According to r²SCAN+rVV10, InNbO3 (P4mm, #99) has a ρ_calc of 5.83 g/cm3, a cohesive energy per atom of 5.82 eV per atom and a density of states at the Fermi level of 0.027 per eV per atom.
At the r²SCAN level, Pt2AgAu3 (Amm2) shows a ρ_calc of 18.04 g/cm3, an energy relative to competing phases of 65 meV per atom, a cohesive energy per atom of 4.06 eV per atom and a density of states at the Fermi level of 0.30 per eV per atom.